Simulation summary

Q: What does PBEsol+SOC give for L12 Pt3Tm(111) (4.7 Å film)?
A: The largest local spin magnetic moment μ_spin is 1.336 μB and the largest absolute orbital contribution to an atom's magnetic moment is 2.567 μB.

Task: estimate the TM result for a Cl atom occupying a C lattice site in niobium gallium carbide MAX phase (1 in 8) (remark: doubtful: it includes the strain energy of another functional's geometry).
Answer: ΔE_sub 4.03 eV

Task: estimate the BLYP result for YCu2O4 (I41/a) (remark: doubtful: the run may have ended in a false, metastable or unconverged electronic or spin state).
Answer: net spin moment 0.00 Bohr magnetons per atom

Task: estimate the DFT-HSE06 result for a P atom occupying a N lattice site in CuNO3 (cuprous nitrate) (R-3c, no. 167) (1 in 8) (remark: doubtful: it includes the strain energy of another functional's geometry).
Answer: ΔE_sub -5.64 eV